Calculated properties

ordered Ge$_{0.25}$Si$_{0.75}$O$_{2}$ [#65] (-1.5% biaxial strain in the (001) plane) was studied in GGA-PBEsol, where its electron effective mass equals 0.44 m_0.
ordered AlAs$_{0.5}$Sb$_{0.5}$ [#160] was studied in HSEsol, where its calculated direct gap E$_{g}$,dir equals 1.002 eV.